Simulation summary

crystal, symmetry, case, theory, remark, result, lab value
Ga7P4Sb3, Cm, +1.5% (001) biaxial strain, PBE, doubtful: the gap is so narrow that the bands may be crossed or inverted, calculated band gap 0.06 eV, -
ZrPtSe4, P2/m, +3.38% shear strain between [001] and [010], SevenNet-0+D3(BJ) (machine-learned potential), -, energy relative to the unstrained cell 1.112 meV/atom; shear stress 0.474 GPa, -
Sn2SSe, -, "nanosheet, cell parameters taken from Ge2SSe", PBE, -, electron affinity 3.35 eV, -
HfNb2V3N6, P3m1, -1% uniaxial strain parallel to [11-20], PBEsol, -, density of states within about 0.4 eV of the Fermi level 0.385 states/eV per atom, -
SiGe, Pmc21, -, GFN1-xTB (tight binding), -, volume 23.1 Å³/atom, -
WMoSe4, -, "nanosheet, -1.2% in-plane biaxial strain", HSE06@PBE, "doubtful: the step to a band edge, which was taken from another method's bands, may not hold here", calculated band gap 2.04 eV, -
SnSi3C4, P-43m, -1.6% uniaxial strain parallel to [111], LDA, without LO-TO splitting, top optical phonon 811 cm-1, -
β1-Cu3Al, -, -, WC, doubtful: it includes the strain energy of another functional's geometry, energy of formation -0.18 eV/atom, "Cu3Al (phase not stated): formation enthalpy -16.8 kcal/mol, or -0.182 eV/atom (298 K)"
YGaO3, P63/mmc, -, rSCAN, -, calculated smallest direct gap 3.357 eV, -
MgZn2Te3, Pmm2, -, PBE, -, energy of formation -0.59 eV/atom, -
Ba2Au3Sb3O8, R32, at 5 GPa, MACE-MPA-0 (machine-learned potential), -, volume 16.1 Å³/atom, -
Na5VF9, Pmc21, -, r2SCAN, -, net moment 0.07 μB/atom, -
CrOBr, -, nanosheet, r2SCAN, -, ionization energy 6.03 eV, -
NiB, Pnma, -, PBEsol, -, density of states within about 0.2 eV of the Fermi level 0.396 states/eV per atom, -
YAlN2, R-3m, -, PBE0@PBE, -, calculated smallest direct gap 4.056 eV, -
RuWO5, I4mm, at 3 gigapascals, rSCAN, -, net moment 0.20 μB/atom, -
WC-type NbN, P-6m2, -4.5% biaxial strain in the (0001) plane, PET-MAD-S 1.6 (machine-learned potential), -, "energy relative to the unstrained cell 83.50 meV/atom; mean in-plane stress, positive in tension -28.94 GPa", -
MgScGaO4, Imma, -, PBEsol, -, bulk modulus 162 GPa, -
Sc4In2GaAlN8, Cm, +4.5% uniaxial strain parallel to [010], PBEsol, -, "energy relative to the unstrained cell 20.89 meV/atom; uniaxial stress, positive in tension 13.19 GPa", -
Cd2SeTe, R3m, -, PBEsol, -, volume 30.9 Å³/atom, -
HfZr2TiO8, P-4m2, -, GW (G0W0@PBEsol), -, calculated band gap 3.92 eV, -
InGa2AlO6, Cm, -, LDA, doubtful: it includes the strain energy of another functional's geometry, energy of formation -2.29 eV/atom, -
Ba2TiSnO6, P4/mmm, -1.5% (001) biaxial strain, rigid-ion Morse (force field), -, volume 13.2 Å³/atom, -
Cu2CN2, I4/mmm, -0.75% (100) biaxial strain, PBEsol, -, lattice constant c 9.269 Å; density 4.692 g/cm³; mean distance to the nearest neighbour 1.576 Å; shortest distance from N to its first shell of neighbours 1.241 Å; longest distance from N to its first shell of neighbours 1.241 Å; strain normal to the (100) plane 0.955 %, -
HfN, P63/mmc, -, RPBE, -, longitudinal speed of sound in a polycrystal 5.592 km/s; transverse speed of sound in a polycrystal 3.123 km/s; elastic Debye temperature 446.7 K, HfN (Fm-3m): Debye temperature 421 K (calorimetric)
TaSi, Cmmm, -, AM05, -, density of states within about 0.2 eV of the Fermi level 0.409 states/eV per atom; mean Fermi velocity 8.333 10⁵ m/s, -
LiCaCrF6, P-31c, spins ferromagnetic, PBE, -, largest spin moment on one atom 2.702 μB, -
Zn2CdPb, F-43m, -, r2SCAN, doubtful, density of states within about 0.2 eV of the Fermi level 0.351 states/eV per atom, -
SnSe, -, "nanosheet, +2% in-plane biaxial strain", revPBE, -, electron affinity 3.36 eV, -
Ba3CuVO6, C2/c, -, PBE+U, -, largest spin moment on one atom 1.000 μB, -
Ta2O5, Cmmm, -2.4% uniaxial strain along [001], PBE, -, lattice constant a 3.885 Å; lattice constant b 13.15 Å; lattice constant c 3.798 Å; density 7.564 g/cm³; mean distance to the nearest neighbour 1.933 Å; shortest distance from O to its first shell of neighbours 1.901 Å, unstrained Ta2O5 (phase not stated): density 8.2 g/cm³ (given as specific gravity)
Cs2MnNiI6, P-3m1, -2.4% uniaxial strain parallel to [1-100], PBE, -, "largest spin moment on one atom 4.300 μB; energy relative to the unstrained cell 1.189 meV/atom; uniaxial stress, positive in tension -0.383 GPa", -